Calculated properties

r²SCAN ΔSCF on r²SCAN+rVV10 geometries predicts that a C atom (in C6H18N3Zr; bonded to 3 H and N; one of 6 alike) of the adsorbed product of the step O-H* + Zr(NMe2)4 → O-Zr(NMe2)3* + HNMe2 on HfO2(-111) (monoclinic, hydroxylated, 2.3 terminal OH + 2.3 bridging OH + 2.3 H2O per nm²) (adsorbate coverage of 0.76 per nm²) (remark: not checked against measurements; the product may have lower forms) has a core-level C 1s binding-energy shift (relative to C bonded to 3 H and N in gaseous Zr(NMe2)4, a mean over 8 such atoms) of -0.44 eV, an initial-state part of the C 1s shift (relative to C bonded to 3 H and N in gaseous Zr(NMe2)4, a mean over 8 such atoms) of 0.44 eV and a final-state (screening) part of the C 1s shift (relative to C bonded to 3 H and N in gaseous Zr(NMe2)4, a mean over 8 such atoms) of -0.88 eV.
PBEsol ΔSCF on r²SCAN+rVV10 geometries gives a C atom (in C2H6In; bonded to 3 H and In; one of 2 alike) of reacted InMe3 (split into C2H6In (on O) and C2H6 (with CH3 from the slab, with no bond to the surface)) on α-cristobalite SiO2(101) with 4.9 OCH3 per nm² (coverage 0.61 per nm²) (remark: not checked against measurements; other products may be lower) a core-level C 1s binding-energy shift (relative to C bonded to 3 H and In in gaseous InMe3) of -1.13 eV.